First-principles data

Ti3Al [I4/mmm], (100) surface, 7.9 Å film by PBEsol → work function 4.1 eV
Sc2TiAs3 (110) [I4/mmm], slab thickness = 8.0 Å by WC → work function 3.9 eV